Task: estimate the Boltzmann equation in r²SCAN+rVV10 result for tetragonal Hg4BeIn2Te8 (I-4m2).
Answer: off-diagonal fraction κOD/κL at 300 K (BTE, r2SCAN) 17.47 %, lattice thermal conductivity anisotropy ratio κ_max/κ_min at 300 K (BTE, r2SCAN) 1.07, 300 K lattice thermal conductivity (LTC) in the lowest-κ direction from r2SCAN Boltzmann transport calculations 0.60 W m⁻¹ K⁻¹, r2SCAN BTE mode-averaged phonon linewidth normalized by frequency at 300 K 5.03 % and r2SCAN BTE lattice thermal conductivity at 300 K, averaged over x, y and z 0.63 W m⁻¹ K⁻¹

Task: estimate the r²SCAN, for its lowest face result for tetragonal CuZnGa4 (I4/mcm).
Answer: γs 0.69 J/m^2 and WF 4.26 eV